{"formula": "Si(110) with a monolayer of H (one on each outermost Si atom)", "case": "etch step (*Si)(*SiH)SiF2 + H2O2(g) → (*Si)SiF2(OH) + *SiH(OH) (H2O2 breaking the Si-Si chain bond; once the site has reacted with 1 HF), 1.25 nm² surface cell", "xc": "r2SCAN+rVV10", "remark": "its k-points omit Γ, so the gap may be too wide", "slab valence band maximum (VBM) including surface states, relative to vacuum, before reaction [eV]": -5.50, "position of the slab's lowest empty level prior to reaction, with the vacuum level set to zero [eV]": -3.45, "slab HOMO energy vs. vacuum after reaction, with any gas-phase product removed [eV]": -5.30, "E_LUMO − E_vac of the slab (after the step, any gaseous product desorbed) [eV]": -3.26}
{"formula": "(101) surface of α-cristobalite SiO₂ with a single-silanol density of 4.9 nm⁻²", "case": "etch step (*O)3Si(OH) + H3PO4(g) → (*O)2Si(OH)(OPO(OH)2) + *OH (H3PO4 breaking the Si-O back bond), 1.63 nm² surface cell", "xc": "r2SCAN+rVV10", "slab valence band maximum (VBM) including surface states, relative to vacuum, before reaction [eV]": -8.31, "position of the slab's lowest empty level prior to reaction, with the vacuum level set to zero [eV]": -1.60, "Δμz per cell (TS − initial surface, z pointing out of the surface) [e Å]": 0.29}
{"formula": "GaN(101̄0) surface with one terminal Ga-F bond per top-layer Ga and one terminal N-H bond per top-layer N", "case": "etch step *NH + HF(g) → F (on 1 Ga) + *NH-H (HF splitting its H-F bond), 0.99 nm² surface cell", "xc": "r2SCAN+rVV10", "slab valence band maximum (VBM) including surface states, relative to vacuum, before reaction [eV]": -8.09, "position of the slab's lowest empty level prior to reaction, with the vacuum level set to zero [eV]": -5.20, "Δμz per cell (TS − initial surface, z pointing out of the surface) [e Å]": -0.08}
{"formula": "anatase-phase TiO₂(101) slab, bare at the start, after O → 2 Cl replacement at 5.2 O sites per nm²", "case": "1.16 nm² surface cell", "xc": "r2SCAN+rVV10", "slab VBM vs. vacuum [eV]": -8.18, "CBM of the slab vs. vacuum [eV]": -6.39}